We ran r²SCAN+rVV10 on the reaction Si-O + HBr → Si-Br + H-O of one molecule with one Si-O bond in SiO₂ (amorphous, ordinary density, from bond switching) (at the bond with the lowest transition state found) (remark: barely checked against measurements; the glass is a bond-switching model; probably about 0.2 eV too low, to judge by coupled cluster on molecules; the attacked bond doesn't fully break) and found that its activation energy Ea from the lowest-energy pre-reaction state at the bond is 0.44 eV.